[EAM (force field)] Co2Cu in I4/mmm: elastic constant C44 = 94.48 GPa, ω_max(Γ) of the simulation cell = 267.2 cm^-1, Poisson's ratio (Voigt–Reuss–Hill average) = 0.324, polycrystalline P-wave velocity = 5.167 km/s, polycrystalline shear wave velocity = 2.639 km/s, Θ_D (elastic) = 391.6 K
[r2SCAN+rVV10] FeIr2Co in P4/mmm (remark: doubtful): elastic constant C44 = 147.2 GPa, ω_max(Γ) of the simulation cell = 250.0 cm^-1, orbital magnetic moment of the most magnetic element = 0.068 μ_B, Poisson's ratio (Voigt–Reuss–Hill average) = 0.261, polycrystalline P-wave velocity = 4.387 km/s, polycrystalline shear wave velocity = 2.496 km/s